Computed values

Formula & Symmetry & Case & Method & Calculated bandgap energy [eV] \\
\hline
monoclinic Sc$_{2}$AlGaN$_{4}$ & Pm, No. 6 & (3,3) superlattice & r2SCANh & 3.77 \\